{"formula": "otherwise Cl-terminated Si(001)-(2×1)", "case": "reaction AlCl3(g) → AlCl2* + Cl* (dissociative adsorption) at the two atoms of one dimer (bare Si and bare Si), lateral cell size 2.36 nm²", "xc": "r2SCAN+rVV10", "TS bond length of the new Al-Si bond [Å]": 2.47, "TS bond length of the new Cl-Si bond [Å]": 2.10, "saddle-point distance R(Al···Cl) of the bond broken in the reaction [Å]": 3.03}